| Crystal | Symmetry | Theory | EFG tensor eigenvalue V_zz for Ba [×10²¹ V/m²] | Ba-site field-gradient asymmetry parameter | Ba quadrupolar coupling magnitude [MHz] | Highest zero-field quadrupole resonance frequency of the Ba nuclei [MHz] | EFG tensor eigenvalue V_zz for Ca [×10²¹ V/m²] | EFG tensor eigenvalue V_zz for Cu [×10²¹ V/m²] |
|---|---|---|---|---|---|---|---|---|
| cubic Ba3CaCu | #221 | r2SCAN | -4.95 | 0.00 | 28.3 | 14.1 | 0.00 | 0.00 |